Simulation summary

HSE06-D3(BJ)//r2SCAN+rVV10 with a CCSD(T) cluster correction predicts that the reaction H(g) + CH3* → CH4(g) (abstraction by a radical) at a surface Si atom on otherwise H-saturated 4H-SiC(11-20) (a neighbouring C bears H, 1.07 nm² cell) (remark: r2SCAN+rVV10 missed its lab check on barriers) has an activation energy from the adsorbed state of 1.10 eV, a transition-state energy relative to the separated reactants of 1.09 eV, a reverse activation energy from the adsorbed products of 2.11 eV and a maximum uphill energy along the full pathway through desorption, from any state to any later one of 1.10 eV.

HSE06-D3(BJ)//r2SCAN+rVV10 with a CCSD(T) cluster correction gives the etch step (*O)3SiF + HF(g) + HF(g) → (*O)2SiF2 + *OH + HF(g) (HF breaking the Si-O back bond, with a second HF as the proton's relay) on a-SiO2 surface at a coverage of 4.1 F nm⁻² (at the Si that starts bonded to F at 1.56, O at 1.61, O at 1.62 and O at 1.64 Å, whose 1.64 Å bond breaks, 1.45 nm² cell) (remark: r2SCAN+rVV10 missed its lab check on barriers; one patch of a glass that a learned potential made; one site of one small amorphous model; the surface is metastable, as it has a lower form) an activation energy from the adsorbed state of 1.14 eV, a transition-state energy relative to the separated reactants of 0.56 eV, a reverse activation energy relative to the adsorbed products of 2.06 eV and a largest forward energy span between any two states of the reaction profile, including desorption of 1.14 eV.

rev-vdW-DF2//r2SCAN+rVV10 gives the ligand transfer F* + SiCl(CH3)3 → Cl* + SiF(CH3)3, which hands Cl to a top Zr atom (originally bonded to 5 F and 3 O) on surface-fluorinated monoclinic ZrO2(-111) (F coverage: 18.0 atoms/nm²) (1.33 nm² cell) (remark: r2SCAN+rVV10 missed its lab check on barriers; a lower path may exist; the starting site has a lower form; the surface is metastable, as it has a lower form) an activation energy from the adsorbed state of 1.05 eV, a transition-state energy relative to the separated reactants of 0.57 eV and a reverse activation energy from the adsorbed products of 0.94 eV.

RPBE//r2SCAN+rVV10 predicts that the reaction O-SnI3* + H2O → O-SnI2(OH)* + HI (co-reactant's ligand exchange; following O-H* + SnI4 → O-SnI3* + HI; the grafted Sn is bonded to one O and one OH of the surface) on hydroxylated rutile SnO2(110), with 4.7 terminal OH and 4.7 bridging OH per nm² (1.29 nm² cell) (remark: r2SCAN+rVV10 missed its lab check on barriers; sensitive to the slab's thickness; the saddle may be that of another motion) has an activation energy from the adsorbed state of 0.90 eV, a transition-state energy relative to the separated reactants of 0.76 eV, a reverse activation energy relative to the adsorbed products of -0.01 eV and a maximum rise in energy from any state to a later one on the full reaction and desorption profile of 0.91 eV.

HSE06-D3(BJ)//r2SCAN+rVV10 with a CCSD(T) cluster correction predicts that the etch step (*Si)Si(OH)3 + H2O(g) → *SiH + Si(OH)4(g) (H2O breaking the last Si-Si back bond; once the site has reacted with 2 H2O) on (110)-oriented silicon in which every top surface atom carries one H atom (1.25 nm² cell) (remark: r2SCAN+rVV10 missed its lab check on barriers) has an activation energy from the adsorbed state of 1.23 eV and a transition-state energy relative to the separated reactants of 0.79 eV.

rev-vdW-DF2//r2SCAN+rVV10 predicts that the etch step (*N)2(*NH)Hf(NH2) + HCl(g) → (*N)2(*NH)HfCl + NH3(g) (HCl replacing NH2; Hf in place of the reacting Si atom; the site also has a dative bond to *NH) on β-Si3N4(0001) with 6.0 NH2 and 6.0 NH per nm² (1.50 nm² cell) (remark: r2SCAN+rVV10 missed its lab check on barriers; a barrierless path may exist; a higher saddle may lie on the way; the saddle covers only a later part of the step; the saddle may be that of another motion) has an energy barrier measured from the path's initial state of 0.33 eV, a transition-state energy relative to the separated reactants of -1.49 eV and a largest forward energy span between any two states of the reaction profile, including desorption of 0.42 eV.

HSE06-D3(BJ)//r2SCAN+rVV10 gives the etch step (*Ge)GeBr3 + HCl(g) → *GeH + GeBr3Cl(g) (HCl breaking the last Ge-Ge back bond) on (111)-oriented germanium in which every top surface atom carries one H atom (1.25 nm² cell) (remark: r2SCAN+rVV10 missed its lab check on barriers; a barrierless path may exist) an activation energy from the adsorbed state of 2.48 eV, a transition-state energy relative to the separated reactants of 2.20 eV, a reverse activation energy relative to the adsorbed products of 1.96 eV and a largest forward energy span between any two states of the reaction profile, including desorption of 2.48 eV.

HSE06-D3(BJ)//r2SCAN+rVV10 gives the reaction CH3(g) + H* → CH4(g) (abstraction by a radical) at a surface Ge atom next to Ge on H-covered Si(001)-2×1 (2.36 nm² cell) (remark: r2SCAN+rVV10 missed its lab check on barriers) an activation energy from the adsorbed state of 0.05 eV, a transition-state energy relative to the separated reactants of -0.12 eV, a reverse activation energy relative to the adsorbed products of 1.60 eV and a maximum rise in energy from any state to a later one on the full reaction and desorption profile of 0.16 eV.